Q: What does r2SCAN+rVV10 give for the band of the symmetric C-H stretch of CH3 bonded to O (3 modes per cell) at the reacting site after the step O-H* + Si(nPr)(OMe)3 → O-Si(OMe)3* + C3H8 on α-cristobalite SiO2(101) with 4.9 single silanols per nm² (1.6 nm² cell) (remark: such values missed their lab check in r2SCAN+rVV10; the product may have lower forms)?
A: The harmonic vibrational frequency of the band's lowest mode is 3004 cm^-1 and the highest harmonic frequency in the band is 3026 cm^-1.